PBE+D3(BJ) run on GaAl3O6 (space group R-3), R-3 order with 12% unlike pairs (remark: doubtful: it includes the strain energy of another functional's geometry) finished: energy difference ΔE with respect to the R3 ordered configuration = 1.687 meV/atom
GFN1-xTB (tight binding) run on InGa3O6 (space group R32) finished: energy difference ΔE with respect to the R3 ordered configuration = 10.85 meV/atom
DFT-PBE run on AlGa3O6 (space group R32), R32 site ordering, fraction of unlike pairs = 38% finished: energy difference ΔE with respect to the R3 ordered configuration = 1.681 meV/atom
PET-OMat-S (machine-learned potential) run on CdP2SnS6 (space group R-3), R-3 order with 100% unlike pairs (remark: doubtful: it includes the strain energy of another functional's geometry) finished: energy difference ΔE with respect to the R3 ordered configuration = -0.546 meV/atom
DFT-HSE06 run on Li2SbAsO6 (space group R-3), R-3 site ordering, fraction of unlike pairs = 0% (remark: doubtful: it includes the strain energy of another functional's geometry) finished: energy difference ΔE with respect to the R3 ordered configuration = 29.20 meV/atom
SevenNet-l3i5 (machine-learned potential) run on GaIn3O6 (space group R32), R32 site ordering, fraction of unlike pairs = 38% finished: energy difference ΔE with respect to the R3 ordered configuration = 0.866 meV/atom
vdW-DF-cx run on GaSc3O6 (space group R-3) (remark: doubtful: it includes the strain energy of another functional's geometry) finished: energy difference ΔE with respect to the R3 ordered configuration = -7.023 meV/atom
MACE-MPA-0 (machine-learned potential) run on ScIn3O6 (space group R-3), R-3 site ordering, fraction of unlike pairs = 12% finished: energy difference ΔE with respect to the R3 ordered configuration = -7.303 meV/atom